Computed values

We ran r²SCAN on CsSc4FeOsTe2 in Pmm2 and found that its bulk modulus B0 is 39 GPa.
We ran r²SCAN on orthorhombic Mg3(SO4)2(SeO4) in Pnma and found that its bulk modulus B0 is 71 GPa.